Formula & Symmetry & Theory & Density [g/cm³] & Energy above competing phases [meV/atom] & Cohesive energy [eV/atom] & States at Fermi level [per eV per atom] \\
\hline
Heusler SnNi2Lu & Fm-3m & r2SCAN+rVV10 & 10.84 & 32 & 4.98 & 0.58 \\
Mg3GaH & Pm-3m & r²SCAN & 2.98 & 145 & 2.09 & 0.25 \\